Computed values

r²SCAN+rVV10 predicts that LaKCs2Cl6 [P2_1/c] has a lanthanum 4f band centre (filled states only, valence band top at zero) of -0.35 eV, a Cl 3p orbital occupancy per atom of 5.6 and a chlorine 3p band centre (filled states only, valence band top at zero) of -0.59 eV.
r²SCAN+rVV10 predicts that BiCe3K4Se8 [R-3m] has a bismuth 6s band centre (filled states only, valence band top at zero) of -11.15 eV, a Bi 6p orbital occupancy per atom of 2.2, a Se 4p orbital occupancy per atom of 4.8 and a selenium 4p band centre (filled states only, valence band top at zero) of -2.66 eV.
r²SCAN+rVV10 gives NpHgCl5 [P-1] a chlorine 3p band centre (filled states only, valence band top at zero) of -2.34 eV.
r²SCAN gives NaCrSnS4 [Pm] a sulfur 3p band centre (filled states only, valence band top at zero) of -2.22 eV.
r²SCAN+rVV10 gives LiRb2AsI6 [I4] an iodine 5p band centre (filled states only, valence band top at zero) of -1.35 eV.
r²SCAN+rVV10 gives Tl2NaKBr8 [I-4] a bromine 4p band centre (filled states only, valence band top at zero) of -1.18 eV.
r²SCAN+rVV10 gives InCdBiCl6 [P-31c] an indium 5s band centre (filled states only, valence band top at zero) of -1.80 eV, an In 5p orbital occupancy per atom of 0.7, a Cl 3p orbital occupancy per atom of 5.5 and a chlorine 3p band centre (filled states only, valence band top at zero) of -2.85 eV.
r²SCAN+rVV10 predicts that ReTl2Br4Cl2 [C2/m] has a bromine 4p band centre (filled states only, valence band top at zero) of -2.42 eV, a Cl 3p orbital occupancy per atom of 5.4 and a chlorine 3p band centre (filled states only, valence band top at zero) of -2.90 eV.
r²SCAN+rVV10 predicts that In5AuTe8 [C2] has a tellurium 5s band centre (filled states only, valence band top at zero) of -11.32 eV, a Te 5p orbital occupancy per atom of 4.3 and a tellurium 5p band centre (filled states only, valence band top at zero) of -2.83 eV.
r²SCAN+U+rVV10 predicts that MnTlKCl4 [P2_1/m] has a manganese 3d band centre (filled states only, valence band top at zero) of -2.40 eV, a Cl 3p orbital occupancy per atom of 5.6 and a chlorine 3p band centre (filled states only, valence band top at zero) of -1.84 eV.
r²SCAN+rVV10 predicts that In2PoSe2 [I41md] has a selenium 4p band centre (filled states only, valence band top at zero) of -2.42 eV.
r²SCAN+rVV10 gives CdCeRbSe3 [Cmcm] a cadmium 4d band centre (filled states only, valence band top at zero) of -9.29 eV, a Se 4p orbital occupancy per atom of 4.9 and a selenium 4p band centre (filled states only, valence band top at zero) of -2.74 eV.
r²SCAN gives K3(B12H12)Br [R-3m] a bromine 4p band centre (filled states only, valence band top at zero) of -0.23 eV.
r²SCAN+rVV10 predicts that BiEuBa2Na3Sb2 [Amm2] has an antimony 5p band centre (filled states only, valence band top at zero) of -1.90 eV.
r²SCAN+rVV10 predicts that NpLiRbTe3 [Cmcm] has a tellurium 5s band centre (filled states only, valence band top at zero) of -9.71 eV, a Te 5p orbital occupancy per atom of 4.6 and a tellurium 5p band centre (filled states only, valence band top at zero) of -1.29 eV.
r²SCAN+U+rVV10 gives Mn2PbBr6 [C2/m] a bromine 4p band centre (filled states only, valence band top at zero) of -2.09 eV.
r²SCAN+rVV10 gives MnBi3K3Se8 [R-3m] a manganese 3d band centre (filled states only, valence band top at zero) of -3.23 eV, a Se 4p orbital occupancy per atom of 4.7 and a selenium 4p band centre (filled states only, valence band top at zero) of -2.01 eV.
r²SCAN+rVV10 gives GaTeSe2 [P1] a tellurium 5p band centre (filled states only, valence band top at zero) of -2.37 eV, a Se 4p orbital occupancy per atom of 4.4 and a selenium 4p band centre (filled states only, valence band top at zero) of -2.77 eV.
r²SCAN+rVV10 gives Tl3BrCl2 [Immm] a chlorine 3p band centre (filled states only, valence band top at zero) of -2.37 eV.
r²SCAN+rVV10 predicts that InRbI2 [R-3m] has an iodine 5p band centre (filled states only, valence band top at zero) of -1.63 eV.
r²SCAN+rVV10 predicts that Th2NaRb3Te6 [C2/m] has a tellurium 5s band centre (filled states only, valence band top at zero) of -9.81 eV, a Te 5p orbital occupancy per atom of 4.8 and a tellurium 5p band centre (filled states only, valence band top at zero) of -1.41 eV.
r²SCAN gives PuNa2Se2S [C2/m] a sulfur 3p band centre (filled states only, valence band top at zero) of -1.99 eV.
r²SCAN+rVV10 gives Tl3SeAt [R-3m] an astatine 6p band centre (filled states only, valence band top at zero) of -1.95 eV.
r²SCAN+rVV10 predicts that AgLaRaTe3 [Cmcm] has a tellurium 5s band centre (filled states only, valence band top at zero) of -10.26 eV, a Te 5p orbital occupancy per atom of 4.9 and a tellurium 5p band centre (filled states only, valence band top at zero) of -1.81 eV.
r²SCAN+U predicts that KMgPuBr6 [P-31c] has a bromine 4p band centre (filled states only, valence band top at zero) of -2.05 eV.
r²SCAN+rVV10 gives TaCs7As4 [Pmn2_1] an arsenic 4p band centre (filled states only, valence band top at zero) of -1.19 eV.
r²SCAN+rVV10 predicts that InSrAs [P3m1] has an arsenic 4p band centre (filled states only, valence band top at zero) of -3.02 eV.
r²SCAN+rVV10 gives PbCa3Br6Cl2 [C2/m] a chlorine 3p band centre (filled states only, valence band top at zero) of -2.24 eV.
r²SCAN+rVV10 gives Rb2GeBr6 [Fm-3m] a bromine 4p band centre (filled states only, valence band top at zero) of -1.52 eV.
r²SCAN+rVV10 gives Hg2TlNaCl8 [P-1] a chlorine 3p band centre (filled states only, valence band top at zero) of -1.49 eV.
r²SCAN+rVV10 predicts that HgTl2I8 [C2/m] has an iodine 5p band centre (filled states only, valence band top at zero) of -1.46 eV.
r²SCAN+rVV10 predicts that SnNa2HBr5 [Cmc2_1] has a bromine 4p band centre (filled states only, valence band top at zero) of -2.45 eV.